Formula; Space group; Functional; Maximum Stoner product Iχ_0
AlZn8; R-3m; linear response in LDA; 0.23
Tl2PdLi; Fm-3m; linear response in LDA; 0.23